[r2SCAN + SOC] VCo3 (Pm-3m, cubic): orbital moment of V for a-axis magnetisation = -0.015 Bohr magnetons, orbital moment of Co for a-axis magnetisation = 0.045 Bohr magnetons
[r2SCAN meta-GGA] AgSbTeO6 (P-31c, trigonal): hole eff. mass (ab plane) = 2.2 mₑ, c-axis hole mass mh,c = 1.4 mₑ